At the HSE level, Na₂CuP [P6₃/mmc, hexagonal] shows a computed bandgap energy of 0.5 eV.

According to GGA-PBE, LaBiCu₂S₄ [P2₁, monoclinic] has a heat of formation of -0.9 eV/atom.